DFT results

Formula & Symmetry & System & Method & Remark & Result \\
\hline
Ag5Sn & P-62m & +2% biaxial strain in the (0001) plane & r2SCAN meta-GGA & doubtful & strain-induced change in total energy 6.870 meV atom⁻¹ \\
GaAs & - & under uniaxial strain of +4.5% in the [001] direction, other dimensions fixed & Tersoff (force field) & - & strain-induced change in total energy 16.95 meV atom⁻¹; tension-positive uniaxial stress 5.225 GPa \\
GePTe3 & #148 & (0001) plane strained biaxially by -1.5% & vdW-DF3-opt2 & - & strain-induced change in total energy 3.357 meV atom⁻¹; half-trace of the in-plane stress tensor (compression negative) -1.299 GPa \\
4H-Ag & - & +2% biaxial strain parallel to (0001), zero out-of-plane strain & optB88-vdW & doubtful & strain-induced change in total energy 10.37 meV atom⁻¹ \\